Computed values

We ran PBEsol on HSE06 geometries on the Zr-O pair (Zr_{Hf}–Oᵢ) in monoclinic HfO₂ (charge +1, spin 1/2, about C1 symmetry, nucleus: Zr with 8 O at 2.10 to 2.29 Å, part of the defect, 2.18 Å from the atom with the most spin) (remark: this charge is never the stable one) and found that its site spin magnetisation (Voronoi-cell integration) is -0.010 electrons.

When the band of the antisymmetric C-H stretch of CH3 bonded to Si (6 modes per cell) at the reacting site before the step O-SiMe3* + MoO2Cl2 → O-MoO2Cl* + SiMe3Cl (earlier: SiMe3(NMe2) binds at O-H and loses NMe2 as HNMe2) on OH-terminated α-cristobalite SiO₂(101) with 4.9 single Si-OH groups per nm² (computational cell 1.6 nm² in area) is calculated with DFT (PBEsol), the average length of the bonds undergoing the stretching vibration is 1.104 Å.

We ran RPBE at r²SCAN's lattice on a Na interstitial defect (Naᵢ) in Si (charge +1, Td symmetry, local vibrational mode: the only one, mostly of atoms other than the defect's Na, 3-fold degenerate) (remark: may depend on the cell's size and k-points) and found that its vibrational frequency in the harmonic approximation is 525 cm-1.

When a Pt dopant on a Hf site (Pt_{Hf}) in HfZrO₄ (#65) is calculated with G0W0 from r²SCAN + r²SCAN relaxation energies (remark: spin-orbit coupling matters here, and is left out; less sure for a partly filled d or f shell; the host's gap may be too narrow; not converged with the cell's size; not checked against measurements), the (+/0) defect level above the top of the valence band is 0.88 eV and the (2-/4-) defect level above the top of the valence band is 3.97 eV.

When the Fe-Be pair (Fe_{Ga}–Beᵢ) in GaN (charge +2, spin 5/2, about Cs symmetry, nucleus: Ga with 4 N at 1.93 to 1.95 Å, 3.21 Å from the atom with the most spin, mean of 2 alike) is calculated with PBEsol on HSE06 geometries, the ⁶⁹Ga quadrupolar coupling constant CQ is -6.41 MHz and the site spin magnetisation (Voronoi-cell integration) is 0.016 electrons.

We ran HSE06 (partly with r²SCAN force constants) + T-matrix and Boltzmann transport on a Co interstitial defect (Coᵢ) in β-SiC (charge state +1, 2 unpaired electrons, free-carrier scattering neglected, defect concentration 1 × 10²⁰ cm⁻³, T = 300 K, RTA) (remark: the same calculation in r2SCAN missed its lab check on dopants that give free carriers; the defect's scattering is probably a little low; leaves out scattering by the defect's spin or reorientation; may not be converged in the phonon mesh; from a small supercell, whose images affect the defect strongly) and found that its phonon frequency at 50% thermal conductivity accumulation is 2.1 THz and its phonon mean free path (MFP) at which cumulative κ reaches 50% of the total is 2400 nm.

We ran r²SCAN on HSE06 geometries on C on Al's site next to Ge on Al's site in α-Al2O3 (R-3c) (charge +1, spin 1/2, about C3 symmetry, nucleus: Ge with 6 O at 1.85 to 1.93 Å, part of the defect, 3.6 Å from the atom with the most spin) and found that its germanium-73 quadrupole coupling constant (QCC) is -6.06 MHz and its site spin magnetisation (Voronoi-cell integration) is 0.000 electrons.

We ran HISS on an Ag dopant on a Zr site (Ag_{Zr}) in monoclinic ZrO₂ (#14) (net magnetization 1 μB (q = -2), 0 μB (q = -3)) (remark: such values missed their lab check) and found that its emission bandwidth at 0 K for electron capture by a center of charge -2 is 0.50 eV.

When a Ta dopant on a Zn site (Ta_{Zn}) in ZnInGaO₄ (#160) (ordered approximant, net defect charge +3 e) is calculated with HSE06 (partly with r²SCAN force constants) + T-matrix (remark: not checked against measurements; the defect's scattering is probably a little low; a charged defect's resonance can depend on the cell's size; the real, disordered material conducts heat much less well), the lowest phonon resonance frequency (sharp or broad resonance) in the scattering phase shifts is 1.9 THz.

We ran harmonic transition-state theory on optB88-vdW//rev-vdW-DF2 on SiH₃Cl* → SiH₃* + Cl* on Co/Si-terminated CoSi(100) with 3.2 Me-amd per nm² (1.56 nm² cell, Me-amd: N,N'-dimethylacetamidinate) (remark: the same calculation in rev-vdW-DF2 missed its lab check on clean surfaces' barriers; the surface itself rearranges; the layer rearranges into a higher form than its reference, and a lower one may exist; it may split as it lands; the layer has a lower arrangement that the search missed) and found that its log10(kf/s⁻¹) at 200 °C is 5.8, its log10(kf/s⁻¹) at 300 °C is 7.1 and its log10(kf/s⁻¹) at 400 °C is 7.9.

When an O atom (bonded to 2 Ga and 1 Zn; 1.82 Å from the defect) at interstitial H (charge -1; as a hydroxyl; nearest metals Ga at 2.4 Å, Ga at 2.6 Å, Ga at 2.6 Å, Zn at 2.7 Å and Zn at 2.8 Å) in amorphous phase of In-Ga-Zn-O with 1:1:4 cation stoichiometry is calculated with HSE06 on r²SCAN geometries (remark: such values missed their lab check; a learned potential made the glass; it may ionize in a larger cell; metals trap two of the electrons, and in HSE06 such forms are almost never as stable as charge +1; includes a lasting rearrangement of the glass), the ¹⁷O C_Q is 4.80 MHz.

When the addition reaction MoO₂Cl₂ + HBr → MoO(OH)BrCl₂ in the gas phase is calculated with PW6B95-D3(BJ)//ωB97X-D3(BJ) (remark: not checked against measurements), the ΔH‡ (298 K, singlet path, vs. separated reactants) is 54.2 kJ/mol.

We ran r²SCAN on r²SCAN+rVV10 geometries on iodine-doped 2H-MoSe₂ (P63/mmc) at a doping level of 3.2×10²⁰ atoms/cm³ (1% Se-site substitution) (layered crystal in bulk form, ordered neutral dopants, lattice vectors from the r2SCAN+rVV10-relaxed undoped crystal) (remark: not checked against measurements) and found that its SOC correction to EF − EC in a rigid-band model of the pristine host at equal electron density is 0.000 eV.

When C on Si's site next to C on Si's site in β-Si3N4 (P63/m) (net spin 0 μB at charge -2 and 1 μB at charge -3, in a metastable form at charge -2) is calculated with r2SCAN meta-GGA (remark: it has rearranged away from the named sites; one charge is never the lowest (negative U); one vibration describes it poorly; such values missed their lab check), the dimensionless Huang–Rhys coupling constant S for the defect relaxing in charge state -2 from its charge -3 geometry is 20, the ħω_eff, charge state q = -2, along the -2/-3 configuration coordinate is 57 meV, the dimensionless Huang–Rhys coupling constant S for the defect relaxing in charge state -3 from its charge -2 geometry is 39, the ħω_eff, charge state q = -3, along the -2/-3 configuration coordinate is 57 meV and the emission linewidth at 0 K for hole capture by the -3 charge state is 0.42 eV.

When an O atom (bonded to 2 Si at 1.64 to 1.75 Å and 1 Ti at 2.18 Å; 3.3 Å from the defect's centre; 2.1 Å into the amorphous SiO2 from the electrode's outer plane) at F on O's site (2.0 Å into the amorphous SiO2 from the electrode's outer plane) in a stack of amorphous SiO2 between TiN(001) electrodes with 1.7 more O per nm² is calculated with LAK ΔSCF on r²SCAN geometries (remark: atoms' shifts narrowly missed their lab check; one small model of the interface; the shift's zero is unsure by a few tenths of an eV), the O 1s binding energy shift with respect to the average in defect-free amorphous SiO₂ at 3–5.5 Å from the metal is -0.06 eV.